DFT results

We ran DFT-r2SCAN on CuKP (space group No. 187) and found that its density is 3.28 g/cm³, its energy above competing phases is 92 meV/atom, its cohesive energy is 3.04 eV/atom and its states at Fermi level is 0.63 per eV per atom.

We ran DFT-HSE06 on Cu₃S₂Te₂V (space group No. 35) and found that its calculated band gap is 1.28 eV.

We ran r²SCAN+rVV10 on Ba3In2As4 (space group C2/c) and found that its density is 5.42 g/cm³, its energy above competing phases is -23 meV/atom and its cohesive energy is 3.77 eV/atom.

When Al₂B₄Ga₅Hf (space group No. 164) is calculated with DFT-PBEsol, the calculated band gap is 0.00 eV.

We ran DFT-r2SCAN on LuO₂Rb (space group No. 166) and found that its electronic permittivity by r2SCAN is 3.54.

We ran DFT-r2SCAN on BeCuNb₄ (space group No. 124) and found that its energy of formation is -0.03 eV per atom.

We ran Boltzmann equation in PET-MAD, on a structure that the potential relaxed and DFT didn't on AlRbSe₂ (space group No. 122) (temperature: 300) and found that its share of the lattice thermal conductivity that is tunnelling between modes at 300 K by the Boltzmann equation in a learned potential is 20 %, its share of the heat-carrying phonons' scattering that is by four-phonon collisions at 300 K by the Boltzmann equation in a learned potential is 16 % and its free path beyond which half of the heat is carried at 300 K by the Boltzmann equation in a learned potential is 2.6 nm.

When GaN₄TaZn₂ (space group No. 121) is calculated with DFT-r2SCAN, the net moment is 0.00 μB per atom.